Computed values

DD-PBE0 on HSE06 geometries predicts that the (C_Ge–S_Ge) defect complex in diamond-cubic Ge in Fd3̄m, #227 (at the measured lattice, charge +1, spin 1/2, about C3v symmetry, nucleus: Ge with 4 Ge at 2.45 Å, 7.49 Å from the atom with the most spin, mean of 3 alike) has a net unpaired spin inside the atomic Voronoi polyhedron of 0.007 electrons.
rev-vdW-DF2 gives adsorbed TiF₃ on Si–Ti-terminated C54-TiSi₂(131) (lattice constants ordered a < b < c) a shortest Ti–Si bond length between adsorbate and surface of 2.60 Å, a shortest adsorbate-surface Ti-Ti bond length of 3.02 Å, a shortest F–Ti bond length between adsorbate and surface of 2.00 Å and a longest Ti-F bond length in the adsorbate of 1.96 Å.
r²SCAN gives the (V_Zr–Hᵢ) defect complex in zircon (ZrSiO₄) (charge state -3) a Bader effective charge of an individual O atom at a distance of 3.8 Å from the defect center of -1.49 e and a Bader effective charge of an individual Zr atom at a distance of 4.1 Å from the defect center of 2.73 e.
DD-PBE0 on HSE06 geometries predicts that chlorine at the carbon position next to vanadium at the silicon position in 4H-SiC (4H polytype, charge +2, spin 1, on the quasi-cubic site of C and the quasi-cubic site of Si, about C3v symmetry, nucleus: Si with 4 C at 1.89 to 1.96 Å, 4.37 Å from the atom with the most spin) (remark: the isotropic part lacks core polarization) has an A_iso(²⁹Si) of 2.12 MHz and a silicon-29 dipolar hyperfine coupling constant (A∥ − A_iso)/2 of 0.25 MHz.
r²SCAN gives P trapped at a vacancy of N in Ti2N in P42/mnm (remark: not checked against measurements; the lowest interstitial has a host atom off its site, which may take a high barrier to reach; in the undisturbed crystal it would dissolve less, bind to vacancies more strongly and perhaps move faster) a base-10 logarithm of the number of vacancies per host atom needed to bind half of the phosphorus atoms at 100 °C of -25.7, a base-10 logarithm of the number of vacancies per host atom needed to bind half of the phosphorus atoms at 400 °C of -14.1 and a base-10 logarithm of the number of vacancies per host atom needed to bind half of the phosphorus atoms at 800 °C of -8.7.
PBEsol on HSE06 geometries predicts that Sc on Zr's site next to interstitial H in monoclinic ZrO2 in P21/c (charge -1, spin 1/2, about C1 symmetry, nucleus: Zr with 7 O at 2.04 to 2.29 Å, 3.39 Å from the atom with the most spin) (remark: hardly checked against measurements for such a metal; this charge is never the stable one; much of the isotropic part may be the PAW potential's error; the isotropic part is numerically unsure by about 3 MHz; the orbital term is left out, and may be large; the isotropic part lacks core polarization) has a ⁹¹Zr Fermi contact term A_iso of 8.58 MHz.
transition-state theory with Eckart tunneling on ωB97M-V//ωB97X-D3(BJ) gives the gas-phase ligand exchange SiH2I2 + AlI3 → SiHI3 + AlHI2 (remark: not checked against measurements) a decadic logarithm of the reaction rate constant in cm³ per molecule per second at 100 °C in the high-pressure limit of -26.4, a decadic logarithm of the reaction rate constant in cm³ per molecule per second at 200 °C in the high-pressure limit of -24.3, a decadic logarithm of the reaction rate constant in cm³ per molecule per second at 300 °C in the high-pressure limit of -22.9 and a decadic logarithm of the reaction rate constant in cm³ per molecule per second at 400 °C in the high-pressure limit of -22.0.
r2SCAN+rVV10 gives the reaction OH* + tBuOH → OtBu* + H2O (surface group's replacement) on α-cristobalite SiO2(101) with 4.9 single silanols per nm² (1.63 nm² cell) (remark: not checked against measurements) a barrier height ΔE‡ referenced to the adsorbed reactant state of 1.54 eV, a transition-state energy relative to the separated reactants of 0.57 eV and a reverse barrier from the adsorbed products of 1.35 eV.